DFT results

Sc4CP2 (space group Pbam, No. 55), (010) face, 15.5 Å thick film | r2SCAN+D3(BJ) | near-Fermi-level density of states (DOS, window half-width ≈ 0.2 eV) 0.791 states/eV per atom